First-principles data

Ba₂SrPbO [P4/mmm] (+2.4% biaxial strain in the (001) plane) was studied in DFT (PBE) (remark: without LO-TO splitting), where its top optical phonon equals 186 cm⁻¹. Ce₂GaSb₄As [I4mm] (-1.2% biaxial strain in the (001) plane) was studied in r2SCAN meta-GGA, where its density of states within about 0.2 eV of the Fermi level equals 0.925 states/eV per atom, its energy relative to the unstrained cell equals 2.855 meV/atom and its mean in-plane stress, positive in tension equals -1.257 GPa. Within DFT (PBEsol), ordered Sn₀.₂₅Si₀.₇₅C [P4̄3m] (+1% biaxial strain in the (111) plane) (remark: without LO-TO splitting) is found to have a top optical phonon of 768 cm⁻¹. Within MACE-MPA-0 (machine-learned potential), Zn3CSe [P3m1] is found to have an energy of formation of 0.32 eV per atom. RbBiO₂ [R3̄m] was studied in PBE+D3(BJ), where its bulk modulus equals 70 GPa. YPtSn₂ [P4/mmm] was studied in WC, where its density of states within about 0.2 eV of the Fermi level equals 0.498 states/eV per atom. Within HSE06@PBE, Cd3F2Br2Cl2 [Fmmm] (+1% uniaxial strain along [001]) is found to have a calculated band gap of 3.28 eV. A sheet of MoSeTe was studied in DFT (PBE) (remark: doubtful), where its ionization potential equals 4.74 eV. Within DFT (PBE), ordered Sn₀.₁₂₅Si₀.₃₇₅Ge₀.₅ [P3m1] (+3.6% biaxial strain in the (0001) plane) is found to have a volume of 25.4 Å³ per atom. Within r2SCAN meta-GGA, TaVN₂ [P6̄] is found to have a volume of 10.3 Å³ per atom. Within DFT (PBE), Fe5Si3 [P63/mcm] (+2% biaxial strain in the (0001) plane) is found to have a net moment of 1.04 μB per atom. Experimentally, unstrained Fe5Si3 (D8_8 (Mn5Si3 type), P63/mcm) has a saturation moment per atom of 0.606 μB (0 K). Within DFT (PBEsol), BaAg2Pb [R-3m] (-3% uniaxial strain along [0001]) (remark: doubtful) is found to have an energy relative to the unstrained cell of 3.042 meV/atom.